Calculated properties

Ag$_4$Cu$_3$Ni$_2$ in C2/m, monoclinic
functional: EAM (force field)
aggregate shear-wave velocity V$_S$: 1.599 km s⁻¹
Debye temperature from elastic constants: 221.1 K

ZnScAlSnN$_4$ in Pm, monoclinic
functional: PET-OMat-S (machine-learned potential)
aggregate shear-wave velocity V$_S$: 3.604 km s⁻¹
Debye temperature from elastic constants: 507.3 K

RbLiZnTeS in C222$_1$, orthorhombic
functional: MACE-MPA-0 (machine-learned potential)
aggregate shear-wave velocity V$_S$: 1.422 km s⁻¹
Debye temperature from elastic constants: 157.5 K

BaMg$_2$S$_3$ in Immm, orthorhombic
functional: DFT (PBEsol)
aggregate shear-wave velocity V$_S$: 3.056 km s⁻¹
Debye temperature from elastic constants: 358.2 K

ordered HfZr$_{0.25}$Ti$_{0.75}$O in Cm, monoclinic
functional: MACE-MPA-0 (machine-learned potential)
aggregate shear-wave velocity V$_S$: 2.639 km s⁻¹
Debye temperature from elastic constants: 362.4 K

SrAs$_2$Se$_3$S in P1, triclinic
functional: r2SCAN meta-GGA
aggregate shear-wave velocity V$_S$: 1.451 km s⁻¹
Debye temperature from elastic constants: 157.4 K

Hf$_5$TiPdSb in Pmm2, orthorhombic
functional: PET-OMat-S (machine-learned potential)
aggregate shear-wave velocity V$_S$: 2.097 km s⁻¹
Debye temperature from elastic constants: 256.0 K

TaTiPtAl$_3$ in P6$_3$mc, hexagonal
functional: PET-OMat-S (machine-learned potential)
aggregate shear-wave velocity V$_S$: 3.107 km s⁻¹
Debye temperature from elastic constants: 411.1 K

Al$_2$In$_3$NAs$_3$Sb in Cm, monoclinic
functional: PET-OMAD-S (machine-learned potential)
aggregate shear-wave velocity V$_S$: 2.265 km s⁻¹
Debye temperature from elastic constants: 262.3 K

Ru$_4$FeGa$_5$ in P4/mmm, tetragonal
functional: DFT (PBEsol)
aggregate shear-wave velocity V$_S$: 3.021 km s⁻¹
Debye temperature from elastic constants: 426.4 K

ordered Al$_{0.5}$Ga$_{1.5}$SiO$_5$ in Cm, monoclinic
functional: DFT (PBEsol)
aggregate shear-wave velocity V$_S$: 4.388 km s⁻¹
Debye temperature from elastic constants: 681.0 K

Ba$_3$ZnNi$_2$O$_6$ in C2, monoclinic
functional: PET-OMat-S+D3(BJ) (machine-learned potential)
aggregate shear-wave velocity V$_S$: 2.107 km s⁻¹
Debye temperature from elastic constants: 274.9 K

ordered BeZnTe$_{1.5}$S$_{0.5}$ in Cm, monoclinic
functional: PET-MAD-S 1.6 (machine-learned potential)
aggregate shear-wave velocity V$_S$: 2.506 km s⁻¹
Debye temperature from elastic constants: 290.2 K

Mn10B4GaGe in I422
functional: PET-OMat-S (machine-learned potential)
aggregate shear-wave velocity V$_S$: 3.941 km s⁻¹
Debye temperature from elastic constants: 594.9 K

ordered Hf$_{0.5}$Zr$_{1.5}$Co$_2$Zn in C2, monoclinic
functional: PET-OMat-S (machine-learned potential)
aggregate shear-wave velocity V$_S$: 2.088 km s⁻¹
Debye temperature from elastic constants: 279.6 K

Y$_2$MnFe$_3$Ge$_4$ in C222, orthorhombic
functional: SevenNet-0 (machine-learned potential)
aggregate shear-wave velocity V$_S$: 1.906 km s⁻¹
Debye temperature from elastic constants: 249.2 K

MgAlInTe$_4$ in Ama2, orthorhombic
functional: PET-OMAD-S (machine-learned potential)
aggregate shear-wave velocity V$_S$: 1.666 km s⁻¹
Debye temperature from elastic constants: 172.9 K

Fe4Ni5 in I4/mmm
functional: DFT (PBEsol)
aggregate shear-wave velocity V$_S$: 2.919 km s⁻¹
Debye temperature from elastic constants: 441.6 K

BaSn2Ge in I-42m
functional: HSE06 hybrid DFT
aggregate shear-wave velocity V$_S$: 1.851 km s⁻¹
Debye temperature from elastic constants: 198.7 K

Hf$_3$Cr$_3$As$_2$P in P$\bar{6}$, hexagonal
functional: MACE-MPA-0 (machine-learned potential)
remark: doubtful: it relaxed to a cell whose proportions differ from the given one's by over 8%
aggregate shear-wave velocity V$_S$: 2.570 km s⁻¹
Debye temperature from elastic constants: 344.9 K

CoRh$_2$Pd$_{12}$ in C2/m, monoclinic
functional: SevenNet-0 (machine-learned potential)
aggregate shear-wave velocity V$_S$: 2.062 km s⁻¹
Debye temperature from elastic constants: 280.4 K

Zr3Ta3SiGe2 in P-6
functional: PET-OMAD-S (machine-learned potential)
aggregate shear-wave velocity V$_S$: 2.608 km s⁻¹
Debye temperature from elastic constants: 331.7 K

MnFeAu$_4$Ag$_{12}$ in P$\bar{1}$, triclinic
functional: MACE-MPA-0 (machine-learned potential)
aggregate shear-wave velocity V$_S$: 1.513 km s⁻¹
Debye temperature from elastic constants: 195.2 K

NiAgCu$_4$ in P$\bar{3}$m1, trigonal
functional: DFT (PBEsol)
aggregate shear-wave velocity V$_S$: 2.449 km s⁻¹
Debye temperature from elastic constants: 356.1 K

Ba$_8$CaSe$_3$Te$_6$ in P31m, trigonal
functional: PET-MAD-S 1.6 (machine-learned potential)
aggregate shear-wave velocity V$_S$: 2.018 km s⁻¹
Debye temperature from elastic constants: 195.3 K

TaNbW2Mo4 in P2/m
functional: DFT (PBEsol)
aggregate shear-wave velocity V$_S$: 2.982 km s⁻¹
Debye temperature from elastic constants: 394.8 K

Tl$_4$Cr$_2$F$_2$I$_3$Cl$_3$ in C2, monoclinic
functional: SevenNet-l3i5 (machine-learned potential)
aggregate shear-wave velocity V$_S$: 0.991 km s⁻¹
Debye temperature from elastic constants: 106.0 K

PdAu$_3$Cu$_2$Sn$_8$ in Pm, monoclinic
functional: PET-MAD-S 1.6 (machine-learned potential)
aggregate shear-wave velocity V$_S$: 1.596 km s⁻¹
Debye temperature from elastic constants: 190.3 K

CoNiIn$_6$ in Pmn2$_1$, orthorhombic
functional: PET-OMat-S (machine-learned potential)
aggregate shear-wave velocity V$_S$: 1.818 km s⁻¹
Debye temperature from elastic constants: 218.1 K

Mg$_2$Sn$_2$GeO$_8$ in C2/m, monoclinic
functional: DFT (PBEsol)
aggregate shear-wave velocity V$_S$: 2.858 km s⁻¹
Debye temperature from elastic constants: 418.3 K

ordered GdPd$_2$Si$_{0.5}$Ge$_{1.5}$ in Amm2, orthorhombic
functional: SevenNet-0 (machine-learned potential)
aggregate shear-wave velocity V$_S$: 1.665 km s⁻¹
Debye temperature from elastic constants: 212.0 K

Fe$_4$Pt$_3$CuNi in Cm, monoclinic
functional: PET-OMat-S (machine-learned potential)
aggregate shear-wave velocity V$_S$: 2.325 km s⁻¹
Debye temperature from elastic constants: 327.3 K